Simulation summary

Hf2CoIr2NiAl2 (P-4m2); DFT (PBEsol); density of states N(E) averaged over approximately EF ± 0.2 eV 0.492 states/eV per atom; DOS spin polarization near EF 20.32 %; modulus of rigidity (Hill average) 66.92 GPa; E_Hill 180.9 GPa; c11 311.6 GPa; c12 124.5 GPa
Hf₂MnPt₉ (P4/mmm), AFM, alternating (110) planes; HSE06 hybrid DFT; density of states N(E) averaged over approximately EF ± 0.4 eV 0.383 states/eV per atom; max. atomic spin moment ms 4.445 μ_B
CsKNa2Te2 (I-4m2); r2SCAN meta-GGA; volume 38.0 A^3/atom
KNaPo (P4/nmm); r2SCAN meta-GGA; calculated lowest direct bandgap 1.822 eV